DFT results

Within LDA, ordered Si0.5Ge0.5S2 (space group P21) is found to have a bulk modulus of 21 GPa.